## Ti3Al5 (Pmm2)
DFT-LDA results
DOS near E_F (about ±0.2 eV): 0.886 states/eV per atom